Calculated properties

According to r²SCAN+rVV10, initially clean NbN(100) after adsorption of 1.3 H atoms per nm² (surface area of 0.78 nm² per cell) (remark: from a provisional projection) has a mean H-Nb ICOHP (added H bonded to 1 Nb) of -3.74 eV and a mean H-Nb bond order ICOBI (added H bonded to 1 Nb) of 0.73.